Calculated properties

[r2SCAN] Hf3VC4 (space group Pm-3m, #221), substitutional tantalum on the hafnium site, substitution level 1/12: unit-cell parameter a = 4.529 Å, mean dopant–neighbour distance over the 6 closest atoms = 2.224 Å, change in average atomic volume = -0.632 %
[HSE06] Rb2LiAlH6 (space group Fm-3m, #225), substitutional potassium on the rubidium site, substitution level 1/8: substitutional energy = -0.1 eV
[r2SCAN+SOC] La2Pd4P3 (space group I-4m2, #119): density of states within about 0.2 eV of the Fermi energy = 0.224 states/eV per atom
[HSE06] Zr3Se4Te2, S substituting for Te in a sheet, 16.7% S: calculated largest energy gap near the Fermi level = 0.661 eV, calculated electronic gap between occupied and empty levels = 0.661 eV
[r2SCAN] Mg2LaZn2Sn2 (space group R-3m): density of states within about 0.2 eV of the Fermi energy = 0.275 states/eV per atom
[HSE06] InBiTe2 (space group R3m), (11-20) surface, 8.8 Å film: ionization potential (IP) = 4.7 eV
[HSE06] VB3 (001) (space group C2/m, #12), 5.5 Å thick film: density of states within about 0.2 eV of the Fermi energy = 0.132 states/eV per atom
[LDA] Si4SeS (space group P-1): formation energy per atom = -0.2 eV/atom
[LDA (VWN)] Li2TeI6 (space group R-3, #148), isolated sheet, 2-layer-thick film: calculated energy band gap = 2.1 eV
[PBEsol] CdHgSeTe (11-20) (space group R3m, #160), 8.9 Å thick film: CBM depth below vacuum = 4.5 eV
[PET-OMat-S (machine-learned potential)] TaFeB4 (space group P6/mmm, #191): isotropic shear modulus μ (Hill approximation) = 184.3 GPa, polycrystalline Young's modulus (Hill) = 449.9 GPa, stiffness matrix element C11 = 620.5 GPa, stiffness matrix element C12 = 130.1 GPa, stiffness matrix element C13 = 152.9 GPa, stiffness matrix element C33 = 365.0 GPa
[LDA] Rh2CuAl8 (space group C2/m, #12): density of states within about 0.4 eV of the Fermi energy = 0.302 states/eV per atom